Simulation summary

The Ga_Al-Oᵢ complex in sapphire (Al₂O₃) (charge +1, C1 symmetry, atom: the defect's O, with 1 O and 1 Al as neighbours) was studied in r2SCAN, where its O–O–Al bond angle equals 106 deg.